First-principles data

* NpSi2 [C2/c], biaxially strained by +3% in the (010) plane: GGA-PBEsol a 5.652 Å, lattice parameter b 5.426 Å, cell length c 7.746 Å, ρ 8.775 g/cm^3, mean nearest-neighbour distance 2.527 Å, min. Np–1NN distance 2.955 Å; vs experiment: unstrained NpSi2 (tetragonal, C_c (ThSi2 type), I41/amd): density 9.03 g/cm³ (calculated from lattice constants, X-ray)
* InSnSb [P6_3mc]: MACE-MPA-0 (machine-learned potential) modulus of rigidity (Hill average) 13.23 GPa, Hill-averaged Young's modulus 34.05 GPa, elastic stiffness constant C11 42.09 GPa, elastic stiffness constant C12 20.52 GPa, elastic stiffness constant C13 20.52 GPa, elastic stiffness constant C33 33.71 GPa